* Y5AuCu4 (P4/mmm): N12 (remark: doubtful: it includes the strain energy of another functional's geometry) energy of formation -0.28 eV/atom
* strontium mononitride (SrN) (C2/m), (001)-oriented surface, t_film = 6.6 Å: BEEF-vdW computed band gap 0.00 eV
* WCuAl (P3_112): PBEsol density of states within about 0.2 eV of the Fermi level 0.627 states/eV per atom, elastic constant C11 223.3 GPa, elastic constant C12 163.4 GPa, elastic constant C13 129.6 GPa, elastic constant C33 334.3 GPa, elastic constant C44 67.72 GPa
* NbV6Mo2 (C2/m), (001) surface, 8.7 Å film: HISS (remark: doubtful: it includes the strain energy of another functional's geometry) surface energy 2.88 J/m2
* niobium diselenide (NbSe2) (P6_3/mmc): mBEEF density of states within about 0.4 eV of the Fermi level 0.604 states/eV per atom
* LaCoC2 (Amm2): HSE06 density of states within about 0.4 eV of the Fermi level 0.115 states/eV per atom
* BaY3Ru (P6_3/mmc): PBEsol+DMFT largest lasting moment of a d shell in the paramagnet 0.035 μB, largest instantaneous moment of a d shell 1.445 μB
* CrRh3 (Pm-3m), Pt_{Rh}, 4.17% Pt-doped: r2SCAN lattice constant a 3.789 Å, mean distance from the doped site to its 12 nearest neighbours 2.694 Å, change in volume per atom 0.137 %
* Y6CoBr10 (P-1), (010)-oriented surface, t_film = 8.0 Å: HSE06 net moment 0.06 μB/atom
* copper zinc tin sulfide (Cu2ZnSnS4) (P-42c): PBEsol+D3(BJ) computed widest gap near the Fermi level 0.304 eV, computed gap between filled and empty levels 0.304 eV
* ordered Ta0.75Nb0.25P (Pmm2), neutral V_{P} (site 3 of 4), vs. pure elements, 32 atoms/cell: HSE06 (remark: doubtful: it includes the strain energy of another functional's geometry) defect formation energy 4.80 eV
* Hg2Zn2S3Se (Cm), neutral Se_{Hg} (next to 4 S), vs. pure elements, 32 atoms/cell: HSE06 defect formation energy 2.26 eV